| crystal | symmetry | method | result |
|---|---|---|---|
| Na3GaB4O9 | P21/m | r²SCAN | elastic constant (C11) 118 GPa; elastic constant (C12) 34.8 GPa; elastic constant (C13) 42.3 GPa; elastic constant (C22) 131 GPa; elastic constant (C23) 31.6 GPa; elastic constant (C33) 114 GPa |
| Zn3Al7 | C2/m, monoclinic | r²SCAN | elastic constant (C44) 33.9 GPa; elastic constant (C55) 33.5 GPa; elastic constant (C66) 34.2 GPa; elastic constant (C15) -0.2 GPa; elastic constant (C25) -0.1 GPa; elastic constant (C35) -1.2 GPa |